Relaxed structures from a DFT study of Mg on Al's site at the Al core of the 90° Shockley partial in AlAs (F-43m)

They can include metastable forms and reference structures, such as a clean host or a free molecule. Learned potentials proposed many of the starting structures, and made any amorphous part.

The defect in the dipole's cell (Al287As288Mg, net moment 1 μB), relaxed in r2SCAN:
576
Lattice="19.6482 -19.728 0.0167 22.0094 19.728 -0.0284 0 0 16.0645" pbc="T T T"
As 20.453 -16.851 0.034
Al 22.739 -16.005 0.03
As 15.685 -13.568 0.024
As 22.636 -13.549 0.019
Al 18.008 -12.739 0.022
Al 24.917 -12.675 0.007
As 10.992 -10.278 0.03
As 17.981 -10.276 0.013
Al 13.331 -9.452 0.009
Al 20.301 -9.449 0.008
Al 29.547 -6.204 0.009
Al 8.683 -6.064 0.022
As 36.292 -3.794 -0.002
As 29.613 -3.74 -0.003
As 8.688 -3.559 0.019
Al 3.857 -2.863 0.032
As 35.484 2.825 0.024
As 7.596 3.029 -0.004
Al 37.808 3.698 0.007
As 16.692 6.131 -0.007
As 30.649 6.111 0.032
As 23.626 6.181 -0.006
Al 19.001 6.968 -0.008
Al 25.963 7 0.001
Al 32.989 6.959 0.01
As 19.05 9.429 0.002
As 26.016 9.471 0.002
Al 14.462 10.225 0.017
Al 21.357 10.27 -0.002
Al 28.349 10.306 0.014
As 21.336 12.733 0.001
As 28.358 12.791 0.002
Al 16.731 13.489 -0.003
Al 23.647 13.564 -0.001
As 23.552 16.027 -0.001
Al 18.902 16.827 -0.007
As 3.514 -0.408 0.112
Al 1.16 0.426 0.058
Al 7.775 0.63 0.051
Al 30.638 3.626 0.077
As 14.438 12.669 0.057
Al 31.936 -3.016 0.198
As 32.493 -0.61 0.703
As 34.776 -0.614 1.776
As 12.282 -3.645 1.927
As 28.826 -0.468 1.903
As 14.976 -0.396 1.915
Al 24.35 0.433 1.918
As 16.989 -16.851 2.035
Al 19.297 -16.016 2.039
As 19.177 -13.56 2.028
As 26.061 -13.473 2.011
Al 14.479 -12.779 2.032
Al 21.483 -12.731 2.026
As 14.48 -10.298 2.024
As 21.453 -10.273 2.014
As 28.335 -10.244 1.997
Al 16.813 -9.46 2.022
Al 30.657 -9.51 2.003
Al 9.83 -9.413 2.039
Al 23.756 -9.435 2.012
As 30.648 -7.08 2.003
As 16.86 -6.989 2.019
As 23.789 -6.981 2.002
As 9.852 -6.916 2.034
Al 19.195 -6.165 2.009
Al 26.098 -6.17 1.997
Al 12.211 -6.114 1.98
As 19.326 -3.702 2.005
As 26.194 -3.711 1.983
As 5.103 -3.642 2.04
Al 35.159 -3.045 2.022
Al 21.663 -2.86 1.988
Al 28.504 -2.927 1.993
Al 14.673 -2.847 1.981
As 21.993 -0.408 1.969
Al 17.347 0.407 1.955
Al 39.34 0.425 2.003
Mg 10.493 0.519 2.01
As 4.233 2.892 2.025
As 17.692 2.854 1.983
As 24.674 2.882 1.977
As 10.863 3.032 2.007
Al 34.2 3.572 2.027
Al 13.163 3.743 2
Al 20.015 3.697 1.985
Al 27.05 3.678 1.988
Al 6.466 3.824 2.029
As 27.133 6.149 2.002
As 34.148 6.071 2.011
As 13.272 6.19 1.997
As 20.149 6.157 1.999
Al 15.577 6.97 2.004
Al 22.467 6.998 2
Al 29.482 6.957 2.042
Al 8.713 7.052 1.971
As 15.606 9.417 2.02
As 29.515 9.446 2.022
As 22.522 9.463 2.006
Al 17.902 10.249 2.011
Al 24.845 10.295 2.009
As 17.872 12.705 2.018
As 24.839 12.766 2.008
Al 20.164 13.545 2.008
Al 27.166 13.606 2.012
As 20.057 16.004 2.004
Al 22.346 16.846 2.001
As 22.023 19.302 2.009
Al 32.943 -6.306 2.108
Al 7.453 -2.801 2.056
Al 4.706 0.467 2.081
As 31.759 2.781 2.133
As 32.899 -3.874 2.235
As 7.204 -0.311 2.212
Al 31.067 0.406 2.409
As 11.782 -0.505 3.927
As 38.131 -0.428 3.949
Al 27.698 0.409 3.878
Al 35.74 0.402 3.939
As 20.45 -16.855 4.044
As 15.679 -13.581 4.035
As 22.63 -13.56 4.035
Al 18.003 -12.749 4.034
Al 24.918 -12.713 4.039
As 10.992 -10.288 4.041
As 17.982 -10.287 4.024
As 24.881 -10.268 4.022
Al 20.3 -9.457 4.021
Al 27.184 -9.472 4.011
Al 13.323 -9.433 4.029
As 20.344 -6.996 4.01
As 27.183 -7.037 4.007
As 13.351 -6.948 4.017
Al 29.503 -6.332 4.011
Al 22.657 -6.157 4.006
Al 15.7 -6.133 4.021
As 29.49 -3.917 3.984
As 15.799 -3.659 4.022
As 22.781 -3.699 3.993
Al 3.832 -2.873 4.037
Al 11.208 -2.851 4.009
Al 18.174 -2.86 4.005
Al 25.098 -2.871 3.986
As 3.504 -0.415 4.028
As 18.46 -0.406 3.995
As 25.386 -0.416 3.955
Al 1.157 0.423 4.016
Al 14.026 0.397 4.026
Al 20.837 0.422 3.977
As 28.202 2.837 4.016
As 35.454 2.849 4.019
As 14.29 2.859 3.981
As 21.166 2.873 3.986
As 7.546 3.066 4.049
Al 16.59 3.686 4.001
Al 23.508 3.706 3.985
Al 37.797 3.685 4.006
Al 9.828 3.901 4.013
As 16.705 6.144 4.012
As 23.631 6.171 4
As 9.833 6.32 4.002
Al 32.989 6.946 4.026
Al 12.154 7.026 4.003
Al 19.009 6.975 4.009
Al 25.967 6.993 4.008
As 19.05 9.434 4.017
As 12.155 9.46 4.008
As 26.019 9.467 4.013
Al 14.469 10.213 4.036
Al 21.355 10.272 4.014
Al 28.353 10.306 4.025
As 21.328 12.733 4.015
As 28.367 12.795 4.019
Al 16.725 13.51 4.034
Al 23.637 13.561 4.012
As 23.532 16.022 4.006
Al 18.886 16.847 4.002
Al 22.74 -16.013 4.059
Al 8.692 -6.042 4.052
As 36.282 -3.763 4.063
As 8.726 -3.524 4.07
Al 30.617 3.624 4.132
As 30.641 6.108 4.072
As 14.454 12.645 4.078
Al 31.707 -3.045 4.231
Al 8.07 0.698 4.394
As 31.177 -0.625 4.701
Al 10.393 0.606 5.532
As 28.882 -0.624 5.751
As 16.962 -16.863 6.044
As 19.166 -13.574 6.044
Al 14.513 -12.747 6.046
Al 21.473 -12.743 6.044
As 14.497 -10.277 6.031
As 21.442 -10.284 6.032
As 28.328 -10.236 6.03
Al 16.826 -9.452 6.029
Al 30.649 -9.494 6.036
Al 23.743 -9.446 6.028
As 30.641 -7.061 6.041
As 16.872 -6.987 6.013
As 23.77 -6.995 6.018
Al 19.203 -6.162 6.014
Al 26.079 -6.2 6.016
As 26.148 -3.751 6.002
As 5.023 -3.708 6.044
As 19.336 -3.702 5.999
Al 28.463 -3.042 5.984
Al 21.67 -2.859 6
As 34.794 -0.461 5.982
As 21.987 -0.408 5.977
Al 17.358 0.413 6.047
Al 24.32 0.441 5.973
Al 39.31 0.41 5.974
As 17.726 2.861 6.004
As 24.656 2.888 6
As 10.958 2.971 5.963
Al 13.249 3.746 5.997
Al 20.041 3.696 6.001
Al 27.02 3.695 6.005
As 34.195 6.146 6.034
As 13.284 6.194 6
As 20.161 6.158 6.013
As 27.122 6.16 6.021
Al 15.589 6.982 6.024
Al 22.475 6.989 6.011
Al 8.694 7.06 6.018
As 15.61 9.427 6.045
As 29.508 9.45 6.039
As 22.517 9.451 6.019
Al 17.907 10.254 6.026
Al 24.836 10.272 6.021
As 17.878 12.706 6.036
As 24.809 12.735 6.02
Al 20.164 13.559 6.021
Al 27.129 13.56 6.022
As 20.052 16.021 6.013
Al 22.344 16.856 6.013
As 22.035 19.315 5.993
Al 19.277 -16.034 6.051
As 26.051 -13.499 6.062
Al 9.83 -9.43 6.053
As 9.847 -6.938 6.055
Al 32.943 -6.289 6.094
Al 12.202 -6.119 6.052
As 12.268 -3.645 6.076
Al 35.112 -2.92 6.055
Al 7.335 -2.829 6.054
Al 14.663 -2.81 6.055
As 6.763 -0.422 6.14
As 14.983 -0.358 6.146
Al 4.494 0.422 6.095
As 31.932 2.837 6.142
As 4.208 2.879 6.056
Al 34.273 3.677 6.063
Al 6.464 3.785 6.08
Al 29.47 6.969 6.063
As 32.897 -3.858 6.168
Al 32.518 0.438 6.425
As 10.188 -0.429 7.773
As 25.534 -0.408 7.924
Al 27.936 0.41 7.891
As 17.981 -10.283 8.04
As 24.885 -10.243 8.04
Al 13.331 -9.464 8.047
Al 20.298 -9.451 8.038
Al 27.19 -9.435 8.034
As 13.384 -6.995 8.029
As 20.342 -6.988 8.027
As 27.207 -6.993 8.031
Al 15.726 -6.167 8.026
Al 29.521 -6.231 8.044
Al 22.657 -6.149 8.025
As 29.561 -3.785 8.03
As 36.267 -3.761 8.05
As 15.861 -3.709 8.009
As 22.788 -3.686 8.011
Al 18.215 -2.875 8.015
Al 25.111 -2.853 8.006
Al 10.85 -2.812 7.962
As 18.579 -0.431 7.991
As 38.263 -0.43 8.009
Al 20.892 0.425 7.989
Al 35.913 0.356 8.019
As 7.624 2.882 8.037
As 21.181 2.878 8.012
As 28.234 2.854 7.99
As 14.398 3.019 8.013
Al 23.513 3.714 8.013
Al 37.792 3.683 8.038
Al 9.874 3.791 7.98
Al 16.681 3.763 8.018
As 9.845 6.232 7.998
As 16.749 6.204 8.03
As 23.627 6.172 8.024
Al 32.99 6.947 8.049
Al 12.155 7 8.01
Al 19.045 7.01 8.025
Al 25.961 6.982 8.033
As 12.155 9.435 8.017
As 25.999 9.447 8.034
As 19.067 9.461 8.034
Al 21.368 10.286 8.028
Al 28.328 10.266 8.049
As 21.331 12.745 8.029
As 28.306 12.734 8.037
Al 16.716 13.52 8.037
Al 23.639 13.565 8.029
As 23.528 16.024 8.023
Al 18.883 16.84 8.026
As 20.431 -16.861 8.063
Al 22.719 -16.02 8.071
As 15.682 -13.58 8.055
As 22.624 -13.56 8.055
Al 18.003 -12.748 8.053
Al 24.906 -12.688 8.053
As 10.992 -10.289 8.065
Al 8.617 -6.145 8.062
As 8.529 -3.685 8.07
Al 3.826 -2.869 8.062
As 3.466 -0.419 8.134
Al 1.124 0.414 8.07
Al 7.917 0.406 8.128
As 35.472 2.815 8.055
Al 30.637 3.616 8.116
As 30.647 6.103 8.068
Al 14.459 10.235 8.052
As 14.431 12.678 8.095
Al 31.856 -3.004 8.205
Al 13.965 0.619 8.238
As 32.255 -0.636 8.576
Al 11.658 0.624 9.394
As 12.277 -3.602 9.899
As 26.062 -13.519 10.037
As 21.447 -10.274 10.047
As 28.334 -10.253 10.029
Al 16.817 -9.47 10.049
Al 30.654 -9.505 10.036
Al 23.747 -9.431 10.044
As 30.65 -7.076 10.037
As 16.87 -7.002 10.04
As 23.78 -6.977 10.035
Al 19.201 -6.167 10.037
Al 26.088 -6.166 10.034
Al 12.205 -6.089 9.992
As 19.342 -3.704 10.028
As 26.18 -3.709 10.023
Al 21.675 -2.855 10.019
Al 28.49 -2.928 10.029
Al 14.716 -2.834 9.995
As 28.789 -0.469 9.976
As 34.772 -0.522 9.971
As 15.278 -0.435 10.025
As 22.015 -0.405 9.996
Al 17.546 0.408 10.026
Al 24.366 0.431 9.95
Al 39.349 0.415 10.034
As 10.964 2.945 9.97
As 17.756 2.869 10.025
As 24.68 2.881 10.014
Al 20.059 3.708 10.027
Al 27.055 3.674 10.024
Al 6.483 3.76 10.014
Al 13.23 3.806 9.998
As 27.135 6.146 10.037
As 34.149 6.056 10.049
As 13.293 6.239 10.031
As 20.171 6.167 10.032
Al 8.703 7.04 9.995
Al 15.601 6.999 10.037
Al 22.482 7.001 10.034
As 22.522 9.463 10.038
Al 17.909 10.266 10.042
Al 24.841 10.287 10.041
As 17.873 12.718 10.046
As 24.82 12.753 10.04
Al 20.164 13.554 10.04
Al 27.141 13.586 10.046
As 20.053 16.01 10.032
Al 22.341 16.847 10.033
As 22.032 19.302 10.046
As 16.979 -16.859 10.068
Al 19.284 -16.024 10.071
As 19.172 -13.565 10.061
Al 14.479 -12.794 10.065
Al 21.476 -12.734 10.058
As 14.486 -10.314 10.054
Al 9.833 -9.419 10.075
As 9.852 -6.923 10.063
Al 32.938 -6.261 10.137
As 5.049 -3.675 10.074
Al 35.157 -2.923 10.074
Al 7.372 -2.8 10.109
Al 4.663 0.429 10.123
As 4.226 2.871 10.053
Al 34.209 3.548 10.071
Al 29.486 6.948 10.08
As 15.613 9.441 10.055
As 29.516 9.438 10.058
As 32.902 -3.828 10.239
As 31.766 2.759 10.165
As 7.039 -0.349 10.272
Al 31.064 0.377 10.407
As 11.815 -0.399 11.675
Al 27.674 0.417 11.933
Al 35.884 0.396 11.944
Al 24.916 -12.715 12.045
As 24.881 -10.268 12.046
Al 27.184 -9.469 12.037
Al 13.326 -9.439 12.047
As 13.361 -6.956 12.015
As 20.344 -6.993 12.046
As 27.185 -7.033 12.038
Al 29.505 -6.324 12.041
Al 15.715 -6.156 12.042
Al 22.655 -6.152 12.043
As 29.499 -3.908 12.018
As 15.836 -3.692 12.024
As 22.779 -3.694 12.034
Al 18.203 -2.866 12.031
Al 25.096 -2.867 12.03
Al 11.232 -2.775 11.962
As 25.369 -0.412 12.009
As 38.246 -0.423 12.04
Al 14.107 0.38 11.986
Al 20.911 0.424 12.036
As 14.306 2.859 11.99
As 21.185 2.879 12.038
As 7.57 3.006 12.043
Al 16.603 3.688 12.02
Al 23.52 3.713 12.027
Al 37.804 3.69 12.045
Al 9.85 3.826 11.978
As 16.714 6.147 12.041
As 23.638 6.177 12.039
As 9.85 6.262 11.993
Al 12.154 7.033 12.03
Al 19.017 6.977 12.037
Al 25.972 6.999 12.041
As 19.054 9.434 12.045
As 12.152 9.466 12.042
As 26.024 9.474 12.046
Al 21.357 10.273 12.046
As 21.328 12.733 12.047
As 28.374 12.805 12.048
Al 23.636 13.559 12.048
As 23.527 16.019 12.044
Al 18.906 16.85 12.044
As 20.447 -16.856 12.078
Al 22.738 -16.018 12.073
As 15.688 -13.577 12.071
As 22.628 -13.562 12.065
Al 18.007 -12.745 12.067
As 10.994 -10.291 12.076
As 17.984 -10.284 12.058
Al 20.301 -9.453 12.054
Al 8.701 -6.022 12.072
As 36.299 -3.76 12.075
As 8.745 -3.5 12.077
Al 3.825 -2.875 12.077
As 3.493 -0.419 12.098
As 18.576 -0.421 12.073
Al 1.157 0.421 12.068
As 28.202 2.84 12.057
As 35.48 2.842 12.066
As 30.646 6.094 12.111
Al 32.991 6.942 12.057
Al 14.467 10.227 12.067
Al 28.358 10.314 12.056
As 14.453 12.662 12.102
Al 16.73 13.519 12.062
Al 31.72 -3.034 12.249
Al 30.627 3.604 12.162
Al 8.133 0.624 12.329
As 31.207 -0.616 12.77
Al 10.479 0.614 13.431
As 28.895 -0.611 13.788
As 28.338 -10.244 14.045
Al 26.086 -6.195 14.048
Al 12.222 -6.123 14.04
As 12.316 -3.654 14.01
As 19.336 -3.706 14.042
As 26.163 -3.746 14.04
Al 28.479 -3.027 14.015
Al 14.702 -2.862 14.043
Al 21.669 -2.861 14.044
As 34.867 -0.47 13.971
Al 24.318 0.448 14.031
Al 39.384 0.423 14.035
As 17.697 2.857 14.044
As 24.66 2.895 14.044
As 10.931 2.985 13.974
Al 13.22 3.743 13.986
Al 20.024 3.695 14.042
Al 27.021 3.708 14.039
Al 6.467 3.813 14.032
As 13.28 6.189 14.025
As 20.153 6.156 14.048
Al 8.712 7.047 14.008
Al 15.583 6.975 14.048
Al 22.471 6.992 14.046
As 16.979 -16.856 14.087
Al 19.289 -16.024 14.087
As 19.173 -13.565 14.079
As 26.058 -13.48 14.068
Al 14.516 -12.74 14.075
Al 21.479 -12.736 14.073
As 14.497 -10.27 14.06
As 21.446 -10.278 14.065
Al 16.828 -9.452 14.064
Al 30.654 -9.486 14.069
Al 9.834 -9.416 14.083
Al 23.748 -9.442 14.054
As 30.65 -7.051 14.072
As 16.872 -6.989 14.051
As 23.776 -6.99 14.051
As 9.861 -6.918 14.075
Al 32.954 -6.281 14.124
Al 19.203 -6.165 14.052
As 5.062 -3.686 14.077
Al 35.149 -2.933 14.067
Al 7.395 -2.831 14.089
As 15.024 -0.414 14.095
As 21.997 -0.411 14.054
Al 4.533 0.435 14.133
Al 17.39 0.408 14.063
As 4.223 2.887 14.074
Al 34.293 3.683 14.087
As 27.125 6.173 14.057
As 34.199 6.15 14.068
Al 29.473 6.977 14.092
As 15.609 9.422 14.072
As 22.519 9.455 14.053
As 29.513 9.462 14.071
Al 17.908 10.242 14.055
Al 24.841 10.282 14.055
As 17.886 12.692 14.058
As 24.824 12.747 14.054
Al 20.171 13.55 14.057
Al 27.148 13.579 14.054
As 20.069 16.01 14.052
Al 22.357 16.852 14.057
As 22.081 19.313 14.063
As 32.923 -3.843 14.193
As 6.852 -0.409 14.17
As 31.953 2.823 14.188
Al 32.63 0.44 14.465
As 11.185 -0.308 15.701
Al 27.925 0.422 15.91
Al 25.112 -2.855 16.039
Al 11.097 -2.763 15.971
As 25.535 -0.408 15.968
As 38.293 -0.437 16.044
Al 20.853 0.425 16.043
Al 35.979 0.387 15.951
Al 13.713 0.451 15.997
As 14.22 2.876 16.035
As 21.164 2.877 16.049
As 28.235 2.863 16.021
Al 16.554 3.669 16.047
Al 23.502 3.72 16.048
Al 9.893 3.833 16.019
As 9.842 6.263 16.016
Al 12.16 6.995 16.041
As 12.159 9.432 16.048
As 24.898 -10.23 16.065
Al 27.208 -9.43 16.055
As 13.377 -6.981 16.051
As 20.342 -6.987 16.065
As 27.232 -6.981 16.057
Al 15.722 -6.165 16.063
Al 22.659 -6.153 16.06
As 15.846 -3.705 16.055
As 22.79 -3.69 16.051
Al 18.201 -2.882 16.052
As 18.523 -0.432 16.053
